{"formula": "C13H9ClO4", "sg": "No. 4", "xc": "HSE06", "calculated band gap [eV]": 2.8}
{"formula": "Al6Ba2O11", "sg": "No. 58", "xc": "r2SCAN", "ratio of bulk to shear moduli (K/G)": 1.74, "longitudinal wave velocity [km s⁻¹]": 7.23, "transverse elastic wave velocity vt [km s⁻¹]": 4.13, "mean sound velocity vm [km s⁻¹]": 4.58, "θD [K]": 588, "minimum lattice contribution to the thermal conductivity [W m-1 K-1]": 1.6}
{"formula": "C18H24N4O8S2", "sg": "No. 2", "xc": "r2SCAN+rVV10", "conduction-band effective mass [m_0]": 40.00}
{"formula": "CaSi3SrZn", "sg": "No. 69", "xc": "r2SCAN", "elastic constant C44 [GPa]": 37.2, "elastic constant C55 [GPa]": 54.7, "elastic constant C66 [GPa]": 42.8}
{"formula": "Ba8I4P3Rh", "sg": "No. 166", "xc": "r2SCAN+rVV10", "electric field gradient (EFG) Vzz at rhodium nuclei [×10²¹ V/m²]": -0.89, "η of the EFG at Rh": 0.00, "electric field gradient (EFG) Vzz at phosphorus nuclei [×10²¹ V/m²]": 1.50, "η of the EFG at P": 0.10}
{"formula": "spinel FeS4Sc2", "xc": "r2SCAN", "electric field gradient (EFG) Vzz at iron nuclei [×10²¹ V/m²]": 17.1, "η of the EFG at Fe": 0.00, "electric field gradient (EFG) Vzz at scandium nuclei [×10²¹ V/m²]": 0.57, "η of the EFG at Sc": 0.68, "Sc quadrupolar coupling magnitude [MHz]": 3.02, "highest NQR transition frequency for Sc [MHz]": 0.616}
{"formula": "Pd12P5", "sg": "I4/m", "xc": "r2SCAN", "average QTAIM atomic volume of Pd [Å3]": 15.2, "average QTAIM atomic volume of P [Å3]": 13.3}
{"formula": "AsCu4La2P3", "sg": "No. 115", "xc": "r2SCAN", "maximum ρλ over the transport axes [×10⁻¹⁶ Ω m²]": 178}
{"formula": "AlCl4Ga", "sg": "No. 52", "xc": "r2SCAN+rVV10 shifted to the HSE06 gap", "refractive index at 589 nm for light polarized along a": 1.90, "refractive index for 589 nm light polarised parallel to the b-axis": 1.87, "refractive index along the c axis at 589 nm": 1.87}
{"formula": "K3PuSe8Y3", "sg": "No. 166", "xc": "r2SCAN+rVV10", "formation energy relative to the convex hull [meV/atom]": 40, "atomisation energy per atom [eV per atom]": 4.68, "calculated density [g/cm³]": 4.58, "energy of formation including the spin-orbit interaction [eV per atom]": -1.949}
{"formula": "CrMo4Ta5", "sg": "No. 123", "xc": "r2SCAN", "μ_Cr [μ_B]": 1.13}
{"formula": "C14H14O2Se2", "sg": "No. 2", "xc": "r2SCAN+rVV10 shifted to the HSE06 gap", "long-wavelength refractive index": 1.89, "optical permittivity ε_opt": 3.58, "index of refraction n for 589 nm light": 1.96, "birefringence in the long-wavelength limit": 0.161, "birefringence Δn at 589 nm": 0.172, "Abbe number": 18}
{"formula": "PScY", "sg": "No. 139", "xc": "r2SCAN", "elastic constant C11 [GPa]": 146, "elastic constant C12 [GPa]": 53.1, "elastic constant C13 [GPa]": 48.8, "elastic constant C33 [GPa]": 169, "elastic constant C44 [GPa]": 61.0, "elastic constant C66 [GPa]": 66.4}
{"formula": "O7Y2Zr2", "sg": "No. 4", "xc": "r2SCAN", "formation energy relative to the convex hull [meV/atom]": 71, "atomisation energy per atom [eV per atom]": 7.35, "calculated density [g/cm³]": 5.41}
{"formula": "C9H12N2O4", "sg": "P21", "xc": "r2SCAN + spin-orbit coupling", "spin splitting ΔEVB [meV]": 0.00, "magnitude of the conduction-band spin splitting [meV]": 0.00}
{"formula": "AgLa2NRu", "sg": "No. 123", "xc": "r2SCAN", "ε″ (interband, 3 eV)": 7.6, "ε″ (interband, 5 eV)": 7.0}
{"formula": "Cr2MnV", "sg": "No. 139", "xc": "r2SCAN", "color coordinate L*": 80, "redness (a*)": -2, "color parameter b*": 4, "chroma (C*ab)": 4}
{"formula": "Ga6Nd", "sg": "No. 125", "xc": "r2SCAN", "average interband dielectric loss factor ε″ over the 800–2500 nm band": 39}
{"formula": "GaInPt", "sg": "No. 62", "xc": "r2SCAN", "R(450 nm) [%]": 37, "R(550 nm) [%]": 66, "R(633 nm) [%]": 79, "R(650 nm) [%]": 81}
{"formula": "Co2Sb3", "sg": "No. 167", "xc": "r2SCAN", "3d-projected local density of states at the Fermi level per eV per cobalt atom": 0.77, "5s-projected local density of states at the Fermi level per eV per antimony atom": 0.041, "5p-projected local density of states at the Fermi level per eV per antimony atom": 0.31}
{"formula": "Cu2FePd9", "sg": "No. 123", "xc": "r2SCAN", "formation energy from the elements [eV per atom]": -0.1}
{"formula": "KNaPuBr6", "sg": "P-31c", "xc": "r2SCAN+U", "Na quadrupolar coupling magnitude [MHz]": 0.323, "highest NQR transition frequency for Na [MHz]": 0.179, "electric field gradient (EFG) Vzz at bromine nuclei [×10²¹ V/m²]": 13.8, "η of the EFG at Br": 0.40, "Br quadrupolar coupling magnitude [MHz]": 103, "highest NQR transition frequency for Br [MHz]": 52.8}
{"formula": "AlBa3GaSi2", "sg": "No. 44", "xc": "r2SCAN", "electric field gradient (EFG) Vzz at gallium nuclei [×10²¹ V/m²]": -3.23, "η of the EFG at Ga": 0.75, "Ga quadrupolar coupling magnitude [MHz]": 13.3, "highest NQR transition frequency for Ga [MHz]": 7.27, "electric field gradient (EFG) Vzz at aluminum nuclei [×10²¹ V/m²]": 1.10, "η of the EFG at Al": 0.48}
{"formula": "AuCa2Zn2", "sg": "No. 12", "xc": "r2SCAN", "average Ca Bader charge [e]": 1.36, "average Au Bader charge [e]": -1.46, "average Zn Bader charge [e]": -0.63}